Calculations on Cr3Ir5 [Amm2] with DFT (r2SCAN) yield an avg. Bader vol. (Cr) of 9.3 Å^3 and an avg. Bader vol. (Ir) of 16.3 Å^3.

Calculations on TlFeS2O8 [R-3] with r²SCAN+U yield an avg. Bader vol. (Tl) of 30.8 Å^3, an avg. Bader vol. (Fe) of 7.5 Å^3, an avg. Bader vol. (S) of 3.5 Å^3 and an avg. Bader vol. (O) of 15.1 Å^3.

With DFT (r2SCAN), we obtain for Mg2Ca3 [Fdd2] an avg. Bader vol. (Ca) of 21.8 Å^3 and an avg. Bader vol. (Mg) of 52.7 Å^3.

With r²SCAN+rVV10, we obtain for C16H10I2O2 [C2/c] an avg. Bader vol. (C) of 10.6 Å^3, an avg. Bader vol. (H) of 6.4 Å^3, an avg. Bader vol. (O) of 18.4 Å^3 and an avg. Bader vol. (I) of 43.0 Å^3.

Calculations on CuC5NH3I4 [P-1] with r²SCAN+rVV10 yield an avg. Bader vol. (Cu) of 14.5 Å^3, an avg. Bader vol. (C) of 10.6 Å^3, an avg. Bader vol. (N) of 14.0 Å^3, an avg. Bader vol. (H) of 6.1 Å^3 and an avg. Bader vol. (I) of 43.4 Å^3.

Calculations on TiZr2Sc3N6 [C2/m] with DFT (r2SCAN) yield an avg. Bader vol. (Sc) of 8.8 Å^3, an avg. Bader vol. (Zr) of 10.9 Å^3, an avg. Bader vol. (Ti) of 8.5 Å^3 and an avg. Bader vol. (N) of 13.2 Å^3.

With DFT (r2SCAN), we obtain for Y4Mg3 [I4/mmm] an avg. Bader vol. (Y) of 26.9 Å^3 and an avg. Bader vol. (Mg) of 29.7 Å^3.

Calculations on Ti5S8 [Pm] with r²SCAN+rVV10 yield an avg. Bader vol. (Ti) of 9.1 Å^3 and an avg. Bader vol. (S) of 23.7 Å^3.

With DFT (r2SCAN), we obtain for Sn3Pd2RuMg3 [P-62m] an avg. Bader vol. (Mg) of 6.2 Å^3, an avg. Bader vol. (Ru) of 22.5 Å^3, an avg. Bader vol. (Pd) of 27.0 Å^3 and an avg. Bader vol. (Sn) of 24.0 Å^3.

With DFT (r2SCAN), we obtain for Al2PdNi [P4/mmm] an avg. Bader vol. (Ni) of 17.2 Å^3, an avg. Bader vol. (Pd) of 22.2 Å^3 and an avg. Bader vol. (Al) of 6.4 Å^3.

Calculations on K3SnIrCl8 [Pmn21] with r²SCAN+rVV10 yield an avg. Bader vol. (K) of 20.7 Å^3, an avg. Bader vol. (Sn) of 17.9 Å^3, an avg. Bader vol. (Ir) of 16.3 Å^3 and an avg. Bader vol. (Cl) of 30.8 Å^3.

Calculations on C10H10Cl2HgN6O2 [P-1] with r²SCAN+rVV10 yield an avg. Bader vol. (Hg) of 19.6 Å^3, an avg. Bader vol. (C) of 8.3 Å^3, an avg. Bader vol. (O) of 16.9 Å^3, an avg. Bader vol. (N) of 14.9 Å^3, an avg. Bader vol. (H) of 4.5 Å^3 and an avg. Bader vol. (Cl) of 30.0 Å^3.